WC predicts that Cs2KIrF6 (Fm-3m, No. 225) (remark: doubtful: it includes the strain energy of another functional's geometry) has a formation enthalpy of -2.3 eV/atom.
LAK gives Bi2SiO5 (Cmc21) (remark: doubtful: it includes the strain energy of another functional's geometry) a formation enthalpy of -2.1 eV/atom.
r2SCAN meta-GGA gives a neutral Au vacancy (5-fold site) in La2AgAu3Sn4 (P-4m2, No. 115) (30-atom cell) an average outward breathing displacement of the defect's nearest neighbours of -0.239 Å and a maximum atomic displacement in the host lattice of 0.486 Å.
HSE06 hybrid DFT gives a neutral Sc interstitial in ScAlGe (P4/nmm) (24-atom cell) a D(E) averaged from about 0.4 eV below to about 0.4 eV above EF of 0.408 states/eV per atom.
DFT (PBEsol) gives a neutral Mo vacancy (next to 3 C and 3 N) in NbMo3C2N2 (P-6m2, No. 187) (32-atom cell) a D(E) averaged from about 0.4 eV below to about 0.4 eV above EF of 0.371 states/eV per atom.
HSE12s gives a 2D slab of ZrTeS4 a computed largest spacing between adjacent energy levels near the Fermi level of 1.765 eV and a computed energy separation between the highest filled and lowest empty states of 1.765 eV.
r2SCAN+D3(BJ)+SOC gives W at the Ir position (site 1 of 2) in TaIr (Pmma, No. 51) (1 in 12) (remark: doubtful: it includes the strain energy of another functional's geometry) an energy of substitution of 1.9 eV.
r2SCAN meta-GGA gives the (100) surface of In5P4As (I-4) (18.7 Å film) a surface formation energy of 1.0 J/m^2.
DFT (PBEsol) gives the Hf3RhAu2Al3(10-10) surface (P-62m, No. 189) (11.5 Å film) a D(E) averaged from about 0.2 eV below to about 0.2 eV above EF of 0.544 states/eV per atom.
PET-OMAD-S (machine-learned potential) predicts that CaAgAuSiS4 (C2, No. 5) (remark: doubtful: it relaxed to a cell whose proportions differ from the given one's by over 8%) has a V/N of 21 Å³ per atom.
PET-OMat-S+D3(BJ) (machine-learned potential) predicts that Al at the Sn position (site 2 of 2) in AgSn2As3 (Cc, No. 9) (1 in 12) has an energy of substitution of -0.5 eV.
HISS predicts that a sheet of GaS2 (P-1) (1 layer) (remark: doubtful) has an electron band mass of 0.36 mₑ.
HSE06 hybrid DFT gives I at the Te position (site 2 of 2) in Cu2CdSnSTe3 (Cm, No. 8) (1 in 12) a computed largest spacing between adjacent energy levels near the Fermi level of 0.348 eV and a computed energy separation between the highest filled and lowest empty states of 0.000 eV.
HSE06@PBE predicts that a neutral O vacancy (site 5 of 8) in Ta2NbSbO10 (Cm, No. 8) (28-atom cell) has a computed largest spacing between adjacent energy levels near the Fermi level of 3.861 eV and a computed energy separation between the highest filled and lowest empty states of 3.861 eV.
r2SCAN meta-GGA gives In at the Cu position in chalcopyrite CuAlS2 (1 in 8) an energy of substitution of 2.2 eV.
r2SCAN meta-GGA gives the CsAcTe2(11-20) surface (R-3m, No. 166) (4.8 Å film) a surface formation energy of 0.4 J/m^2.
HISS predicts that the (100) surface of BaAgCuSb2 (P4/nmm) (9.4 Å film) has a D(E) averaged from about 0.2 eV below to about 0.2 eV above EF of 0.380 states/eV per atom.
r2SCAN+D3(BJ) gives ZrS3 (P2_1/m, No. 11) a V/N of 21 Å³ per atom.
r2SCAN+SOC predicts that the CaAu2GaAl(100) surface (I-4m2, No. 119) (6.2 Å film) has a computed Eg of 0.0 eV.
r2SCAN+SOC predicts that the WIr(110) surface (P4/mmm, No. 123) (11.7 Å film) has a surface formation energy of 3.7 J/m^2.
r2SCAN meta-GGA gives Ga at the Si position in Y6Si2SbTe3 (P-1, No. 2) (1 in 6) a D(E) averaged from about 0.4 eV below to about 0.4 eV above EF of 0.227 states/eV per atom.
r2SCAN+SOC gives the BaPt4Si4(100) surface (I4/m, No. 87) (8.4 Å film) a workfunction of 4.2 eV.
DFT (PBEsol) gives Y at the Ba position in BaSr2SnN (P2/m, No. 10) (1 in 6) a D(E) averaged from about 0.4 eV below to about 0.4 eV above EF of 0.842 states/eV per atom.
HSE06 hybrid DFT gives Ti5Ni3 (P4/mmm, No. 123) a computed Eg of 0.0 eV.
DFT-LDA gives the ordered In0.6Ga0.4Sb(100) surface (I-4m2, No. 119) (4.5 Å film) (remark: doubtful: it includes the strain energy of another functional's geometry) a surface formation energy of 0.5 J/m^2.
r2SCAN meta-GGA gives the Ba5Mg4Ga(110) surface (P4/mmm, No. 123) (8.8 Å film) a surface formation energy of 0.5 J/m^2.
vdW-DF3-opt2 gives the RbCuF3(100) surface (I4/mcm, No. 140) (11.8 Å film) a workfunction of 6.2 eV.
MACE-MPA-0 (machine-learned potential) gives V3Mn (Fm-3m, No. 225) a V/N of 13 Å³ per atom.
r2SCAN meta-GGA gives neutral interstitial H in TiAu (P4/mmm, No. 123) (32-atom cell, Au-rich) a formation enthalpy of -0.2 eV.
vdW-DF-C09 predicts that Rh5Cu (C2/m, No. 12) has a D(E) averaged from about 0.2 eV below to about 0.2 eV above EF of 1.602 states/eV per atom.
SCAN+rVV10 predicts that neutral Ga on the Sb site (site 2 of 2) in Ga3PSb2 (R3, No. 146) (24-atom cell) has a computed energy separation between the highest filled and lowest empty states of 0.000 eV.
HSE06 hybrid DFT gives neutral Zn on the Rh site in HfRh2Zn (P4/mmm, No. 123) (32-atom cell, from the pure elements) (remark: doubtful: it includes the strain energy of another functional's geometry) a formation enthalpy of 3.4 eV.